Computed values

PbIBr (lead bromide iodide) in Pnma by r2SCAN+rVV10 => root mean square displacement (RMSD) of Br along the crystallographic a axis at 298 K 0.128 Å, root mean square displacement (RMSD) of Br along the crystallographic b axis at 298 K 0.147 Å, rms vibrational amplitude of bromine in the c direction at 298 K 0.137 Å
NpPO4F in P21/c by r2SCAN => root mean square displacement (RMSD) of Np along the crystallographic a axis at 298 K 0.065 Å, root mean square displacement (RMSD) of Np along the crystallographic b axis at 298 K 0.064 Å, rms vibrational amplitude of neptunium in the c direction at 298 K 0.065 Å, root mean square displacement (RMSD) of P along the crystallographic a axis at 298 K 0.073 Å, root mean square displacement (RMSD) of P along the crystallographic b axis at 298 K 0.061 Å, rms vibrational amplitude of phosphorus in the c direction at 298 K 0.077 Å
AlZn2AsO6 in C2/c by r2SCAN => root mean square displacement (RMSD) of As along the crystallographic a axis at 298 K 0.062 Å, root mean square displacement (RMSD) of As along the crystallographic b axis at 298 K 0.057 Å, rms vibrational amplitude of arsenic in the c direction at 298 K 0.053 Å, root mean square displacement (RMSD) of O along the crystallographic a axis at 298 K 0.079 Å, root mean square displacement (RMSD) of O along the crystallographic b axis at 298 K 0.072 Å, rms vibrational amplitude of oxygen in the c direction at 298 K 0.069 Å
Sn2Mg6Si in Immm by r2SCAN => root mean square displacement (RMSD) of Mg along the crystallographic a axis at 298 K 0.108 Å, root mean square displacement (RMSD) of Mg along the crystallographic b axis at 298 K 0.107 Å, rms vibrational amplitude of magnesium in the c direction at 298 K 0.108 Å, root mean square displacement (RMSD) of Sn along the crystallographic a axis at 298 K 0.091 Å, root mean square displacement (RMSD) of Sn along the crystallographic b axis at 298 K 0.088 Å, rms vibrational amplitude of tin in the c direction at 298 K 0.090 Å